Computed values

We ran DD-PBE0 on HSE06 geometries on a pair made of Ga at a substitutional site and In at a substitutional site in c-Si (charge -1, spin 1/2, about C3v symmetry, nucleus: Si with 4 Si at 2.34 to 2.36 Å, 6.19 Å from the atom with the most spin, mean of 3 alike) (remark: the isotropic part lacks core polarization) and found that its isotropic ²⁹Si hyperfine coupling a is -13.4 MHz and its axial ²⁹Si hyperfine coupling b (A∥ = a + 2b) is -3.13 MHz.